Calculated properties

crystal	space group	method	V/N [Å^3/atom]
Nb$_{2}$TaNa$_{3}$O$_{9}$	Amm2	MACE-MPA-0 (machine-learned potential)	13.0